First-principles data

formula, symmetry, case, method, result
C₇H₄Cl₂O, No. 4, external pressure of 4 GPa, rVV10, minimum optical phonon frequency ω_min at the Γ point (imaginary modes negative) 28.33 cm⁻¹
TiSnPt₂S₈, No. 12, -0.8% uniaxial deformation along [001], PBEsol, computed minimum direct band gap 0.645 eV